| crystal | case | theory | remark | Bader atomic charge Q of the attacked hafnium centre [e] | leaving O Bader charge [e] | atoms-in-molecules (AIM) net charge of the molecule's attacking hydrogen [e] | Bader charge on the transferred H atom [e] |
|---|---|---|---|---|---|---|---|
| non-crystalline Hf2Si2O5N2 | reaction Hf-O + H2 → Hf-H + H-O of one molecule with one Hf-O bond, at one 2.11 Å bond picked for a low product, with the attacked Hf bonded to 4 O and 2 N, and the leaving O to 3 Hf at angles of 91° and 122° to the bond, with the molecule beside it, before it reacts | r2SCAN+rVV10 | a learned potential made the glass | 2.51 | -1.32 | -0.08 | 0.06 |